{"formula": "gaseous AlMe(NH3)", "case": "name: ammine(methyl)aluminium", "xc": "B2GP-PLYP-D3(BJ)//ωB97X-D3(BJ)", "remark": "not checked against measurements", "vertical ionization energy [eV]": 6.47, "adiabatic ionization energy [eV]": 6.17}